Calculated properties

Formula, Case, Functional, Remark, Result
layer of adsorbed NH on N-terminated ε-TaN(10-11), 1.12 nm² cell, RPBE//rev-vdW-DF2, not checked against measurements; the surface itself rearranges, "average formation energy per adsorbate at a coverage of 12.5 nm⁻², relative to gas-phase NH3 and H2 0.56 eV"
an adlayer of SiF on Ni-terminated δ-Ni2Si(100) (axes b < a < c), 1.05 nm² cell, RPBE//rev-vdW-DF2, not checked against measurements, "ΔE_f per adsorbate at θ = 1.0 nm⁻² (ref. HF(g), SiH4(g), H2(g)) -1.69 eV; ΔE_f per adsorbate at θ = 3.8 nm⁻² (ref. HF(g), SiH4(g), H2(g)) -1.61 eV; ΔE_f per adsorbate at θ = 5.7 nm⁻² (ref. HF(g), SiH4(g), H2(g)) -1.65 eV; ΔE_f per adsorbate at θ = 7.6 nm⁻² (ref. HF(g), SiH4(g), H2(g)) -1.61 eV; ΔE_f per adsorbate at θ = 9.6 nm⁻² (ref. HF(g), SiH4(g), H2(g)) -1.46 eV; ΔE_f per adsorbate at θ = 11.5 nm⁻² (ref. HF(g), SiH4(g), H2(g)) -1.23 eV"
surface-bound CN on the mixed Ru/Si-terminated (110) plane of RuSi with the CsCl crystal structure, 0.97 nm² cell, optB88-vdW//rev-vdW-DF2, not checked against measurements; lies above a mixture of thinner and denser layers in rev-vdW-DF2, "ΔE_f per adsorbate at θ = 5.1 nm⁻² (ref. CH4(g), NH3(g), H2(g)) 2.69 eV"
adsorbed layer of OH on Si-terminated CoSi2(111), 1.12 nm² cell, optB88-vdW//rev-vdW-DF2, not checked against measurements; the surface itself rearranges; lies above a mixture of thinner and denser layers in rev-vdW-DF2; the thin slab's top layer has slid, "average formation energy per adsorbate at a coverage of 5.4 nm⁻², relative to gas-phase H2O and H2 -0.96 eV; average formation energy per adsorbate at a coverage of 8.1 nm⁻², relative to gas-phase H2O and H2 -1.08 eV; average formation energy per adsorbate at a coverage of 9.9 nm⁻², relative to gas-phase H2O and H2 -1.03 eV"
adlayer of Cp on Si-terminated NiSi2(111), 1.54 nm² cell, rev-vdW-DF2, not checked against measurements; lies above a mixture of thinner and denser layers in rev-vdW-DF2, "average formation energy per adsorbate at a coverage of 3.3 nm⁻², relative to gas-phase CH4 and H2 5.49 eV; average formation energy per adsorbate at a coverage of 4.6 nm⁻², relative to gas-phase CH4 and H2 5.77 eV"
"adsorbed layer of SiH on Si-terminated MnP-type RhSi(011), indexed with b < a < c", 1.58 nm² cell, r2SCAN+rVV10//rev-vdW-DF2, not checked against measurements, "average formation energy per adsorbate at a coverage of 13.3 nm⁻², relative to gas-phase SiH4 and H2 -0.35 eV"
adlayer of atomic Si on Ni/Si-terminated NiSi(010) (axes b < a < c), 1.16 nm² cell, r2SCAN+rVV10//rev-vdW-DF2, not checked against measurements; lies above a mixture of thinner and denser layers in rev-vdW-DF2, "average formation energy per adsorbate at a coverage of 10.4 nm⁻², relative to gas-phase SiH4 and H2 -0.31 eV"
an adlayer of SiF on Si-terminated PtSi(011) (axes b < a < c), 1.58 nm² cell, r2SCAN+rVV10//rev-vdW-DF2, "not checked against measurements; the surface itself rearranges; at best metastable in rev-vdW-DF2; a forced packing, past saturation", "ΔE_f per adsorbate at θ = 12.7 nm⁻² (ref. HF(g), SiH4(g), H2(g)) -1.01 eV"